Simulation summary

B2GP-PLYP-D3(BJ)//ωB97X-D3(BJ) run on gas-phase ion-pair formation e⁻ + TaCl3(OEt) → TaCl2(OEt)⁺ + Cl⁻ + e⁻ (remark: not checked against measurements) finished: thermochemical threshold energy at 0 K = 7.50 eV
r2SCAN+rVV10 run on otherwise clean Si(001)-2×1, with its top two layers of Ge, reaction Cl* + H* → HCl(g) (recombinative desorption) at neighbouring atoms of two dimers in one row (Ge-Cl and Ge-H), 2.36 nm² cell (remark: this method missed its lab check on barriers; a state with two lone dangling bonds may have a lower, spin-polarized form) finished: activation barrier = 1.27 eV, overall barrier (largest rise from any state to a later one, desorption included) = 1.72 eV
transition-state theory on optB88-vdW//r2SCAN+rVV10 run on Cu(111) (clean surface), reaction C6H6 → C6H5* + H* (by C-H scission), 0.88 nm² surface unit cell, gas-phase pressure of 10 Pa (remark: r2SCAN+rVV10 missed its lab check on sticking probabilities) finished: Arrhenius activation energy of the reaction from the adsorbed state (250 °C) = 1.64 eV, log10 of the rate constant of the reaction from the adsorbed state in s⁻¹ (250 °C) = -3.2, log10 of the reverse rate constant in s⁻¹ (250 °C) = 7.0, log10 of the reaction probability per collision (250 °C) = -12.9
transition-state theory on ωB97M-V//r2SCAN+rVV10 run on amorphous Si3N4 with surface densities of 4.3 NH2 and 4.3 NH per nm², reaction [C4H10O3Si]H* + Hf(NMe2)4 → [C4H10O3Si]Hf(NMe2)3* + HNMe2 (Hf(NMe2)4 = tetrakis(dimethylamido)hafnium) at a full inhibitor layer of butyltrihydroxysilane (bound by Si(nBu)(OH)3 + NH2* → SiC4H11O3* + NH3; 3.4 per nm²), less one molecule per cell,, 1.16 nm² surface unit cell, gas-phase pressure of 10 Pa (remark: not checked against measurements; an unconfirmed saddle; its edge-sharing tetrahedra may be unusually reactive; one patch of a glass that a learned potential made; the reference layer relaxed to a lower form; the separated products may be too high; the slab has a lower form; with estimated vibrations) finished: log10 of the net rate per site in s⁻¹, ignoring competing reactions (150 °C) = 4.1, log10 of the net rate per site in s⁻¹, ignoring competing reactions (250 °C) = 4.1, log10 of the net rate per site in s⁻¹, ignoring competing reactions (350 °C) = 3.6
RPBE//r2SCAN+rVV10 run on amorphous SiO2 with 4.1 OH per nm², etch step (*O)3SiCl + HF(g) → (*O)2SiClF + *OH (HF breaking the Si-O back bond), at the Si that starts bonded to O at 1.61, O at 1.63, O at 1.64 and Cl at 2.01 Å, whose 1.64 Å bond breaks, 1.45 nm² cell (remark: not checked against measurements; one patch of a glass that a learned potential made; one site of one small amorphous model; the surface is metastable, as it has a lower form) finished: adsorption energy before reaction (negative if bound) = -0.35 eV, reaction energy (from the separated reactants to the product) = -1.17 eV, reaction energy (from the separated reactants to the product, at the best site found) = -1.72 eV
LAK on r2SCAN geometries run on amorphous 1:1:4 indium-gallium-zinc oxide, O atom (bonded to 1 In and 3 Zn; 3.90 Å from the defect) at an O vacancy (charge +2; the missing O was bonded to 1 Ga and 3 Zn; nearest metals Zn at 2.2 Å, Zn at 2.4 Å, Ga at 2.4 Å, Zn at 2.6 Å and Ga at 3.1 Å) (remark: such values missed their lab check; a learned potential made the glass) finished: quadrupole coupling C_Q of ¹⁷O = -3.12 MHz
r2SCAN-D4//ωB97X-D3(BJ) run on neutral loss of NH2 on electron ionization of gaseous TaF(NH2) (products: TaF⁺ + NH2 + 2 e⁻) (remark: not checked against measurements; a ground state's spin is unsure) finished: thermochemical threshold energy at 0 K = 12.07 eV
ωB97X-D3(BJ) run on gaseous SiCl3(OtBu)⁺, doublet, cation of: (tert-butoxy)trichlorosilane finished: highest Hirshfeld spin population on one Cl atom = 0.01, Hirshfeld spin population on the tert-butoxo ligand = 0.96
r²SCAN run on Pd_i in amorphous Ti42C17N41, initial guess: largest voids, structure relaxed, mean across sites (remark: a learned potential made the glass) finished: Bader charge of Pd (at the easiest hop's saddle) = 0.00 e, Bader volume of Pd (at the easiest hop's saddle) = 18.2 Å³, magnetic moment of Pd (at the easiest hop's saddle) = 0.0 μB, distance from Pd to its nearest atom (at the easiest hop's saddle) = 2.07 Å
r²SCAN run on Ti substituting for Si at the coincidence interface of C54 TiSi2(001) with Ru(0001), one antisite atom per 0.79 nm², matched at 1:3 surface cells, rotated by 29.9°, Ru strained by 2% and 1.4%, with a the shortest axis and c the longest (remark: not checked against measurements; an idealized interface, with no sites tried inside the Ru; the conductor would break within itself first) finished: free-surface segregation energy from a substitutional site in bulk TiSi2 (negative if bound) (antisite atom on the TiSi2 fracture surface) = -1.55 eV
B2GP-PLYP-D3(BJ)//ωB97X-D3(BJ) run on reaction GaCl(OH2)(g) + e⁻ → Ga(OH2)⁻(g, weakly bound fragment complex) + Cl(g) (remark: not checked against measurements) finished: thermochemical threshold energy at 0 K = 4.47 eV
B2GP-PLYP-D3(BJ)//ωB97X-D3(BJ) run on gas-phase reaction of Ag(O2CH) with a free electron to produce Ag and the O2CH⁻ anion (remark: not checked against measurements) finished: thermochemical threshold energy at 0 K = -0.41 eV
ωB97M-V//r2SCAN+rVV10 run on hydroxylated m-ZrO2(001) with 7.5 bridging OH groups per nm², reaction O-H* + MoO2Cl2 → O-MoO2Cl* + HCl (first ligand exchange), 1.07 nm² slab cell (remark: not checked against measurements) finished: adsorption energy before reaction (negative if bound) = -2.10 eV, reaction energy (from the separated reactants to the separated products) = -1.50 eV, reaction energy (from the separated reactants to the adsorbed products, before desorption) = -1.70 eV, desorption energy of the gaseous product = 0.20 eV
PBEsol run on Ge(100)-(2×1), with one OH and one H on each dimer, and every OH on the same side of the row, band of the O-H stretch of OH bonded to Ge (one mode per cell) at the reacting site after the step O-H* + SiMe3(NMe2) → O-SiMe3* + HNMe2, 1.3 nm² cell (remark: not checked against measurements; the product may have lower forms) finished: infrared intensity (per cell, field normal to the surface) = 21 km/mol
PBEsol run on Ir (space group No. 225), under uniaxial tension along [210], all other stress components relaxed (remark: past the first instability in r2SCAN) finished: true tensile stress (at 8.8% tensile strain) = 32.9 GPa, true tensile stress (at 10% tensile strain) = 33.9 GPa, true tensile stress (at 11.2% tensile strain) = 33.5 GPa, true tensile stress (at 12.5% tensile strain) = 31.6 GPa
PBEsol run on B2 RuAl, sulfur-on-aluminum substitution (S_Al) (remark: not checked against measurements) finished: change in formation energy at a hydrostatic volume change of -1.5% = -56 meV, change in formation energy at a hydrostatic volume change of +1.5% = 53 meV, change in formation energy at -2% biaxial strain in the (001) plane = -56 meV, change in formation energy at +2% biaxial strain in the (001) plane = 101 meV, change in formation energy at -1% strain under uniaxial stress along [100] = -10 meV, change in formation energy at +1% strain under uniaxial stress along [100] = 16 meV